First-principles data

Compound  Space group  System  Functional  Remark  Surface formation energy [J m-2]
Sc2Ni3Ga5  Cmc21  (011) surface, no spin  r²SCAN  -  1.58
NdZnAsO(1 0 2) slab  P4/nmm  -  r2SCAN+rVV10  -  0.91
Ti3Al5(0 1 0) slab  Pmmm  -  r²SCAN  -  2.07
Rb6Au2Se  R-3m  (10-11) surface  r2SCAN+rVV10  perhaps lowered by a distortion  0.17
Mg2Ir6B(3 3 1) slab  Fm-3m  -  r²SCAN  -  2.34
Bi3SbS6(2 0 -1) slab  P2_1/m  -  r2SCAN+rVV10  -  0.36
Ba3MgO4  Amm2  (211) surface  r²SCAN  perhaps lowered by a distortion  0.38
CaLaNiFeO6  Pc  (010) surface  r²SCAN  -  1.23